DFT results

Compound  Functional  Order-to-disorder transformation temperature [K]  Temperature at which the structure becomes fully disordered in a machine-learning potential's cluster expansion, rescaled to DFT [K]  Antisite defect fraction xAS(1000 K) from a DFT-scaled MLFF cluster expansion [%]  Ordering energy from an MLIP-based cluster expansion, scaled to DFT [meV/atom]
chalcopyrite CdGeAs2  PET-MAD scaled to r²SCAN+rVV10, in a cluster expansion on structures that the potential relaxed and DFT didn't  2323  2358  0.0  97